At the ωB97X-D3(BJ) level, gaseous Sc(OH)2 (name: dihydroxoscandium) shows a zero-point energy EZP of 0.685 eV, a smallest harmonic wavenumber of 120 1/cm and a largest harmonic wavenumber of 4003 1/cm.
According to ωB97X-V, gaseous Ni(tmeda)(HCOO)Cl (tmeda: tetramethylethylenediamine) has an electric dipole moment of 7.70 D.
According to ωB97M-V/SMD//B3LYP-D4, Si–C bond cleavage in the SiC or SiCO cluster model Si(CH2SiH3)(OH)2-CH2SiH3 by F⁻ in aqueous solution (3 further explicit waters, etchant at 1 mol/L, associative path) (remark: this method missed its lab check) has an activation free energy at 25 °C (largest rise from the reactants or any earlier minimum) of 141.9 kJ mol⁻¹, a log10 of the reaction rate per bond in 1/s from the Eyring equation at 25 °C with 1 M etchant of -12.1 and a log_10 of the per-bond second-order Eyring rate constant (M⁻¹ s⁻¹) at 25 °C in the dilute limit of -12.1.
At the r2SCAN level, the O–O complex (O_P–O_P) in zincblende InP (in its lowest form at each charge) shows a lowest principal value of the force dipole tensor at defect charge q = 0 (positive when it dilates the crystal) of -20.4 eV, an intermediate eigenvalue of the elastic dipole tensor in charge state 0 (positive for lattice expansion) of -16.1 eV and a largest eigenvalue of the defect force-dipole tensor at charge 0 (positive when the defect expands the lattice) of -9.4 eV.